oxidation of the Si-Si linkage in Si(OH)₃-SiH(SiH₃)₂ (a molecular model of silicon) in aqueous media with H₂O₂ as the oxidant, 3 addl. explicit H2O, 1 M etchant, alt. path (not lowest found), stepwise oxidation
functional: LC-ωPBE-D3(BJ)/SMD//B3LYP-D4
remark: this method missed its lab check
Gibbs energy barrier at 25 °C (largest rise from the reactants or any minimum reached first): 132.0 kJ/mol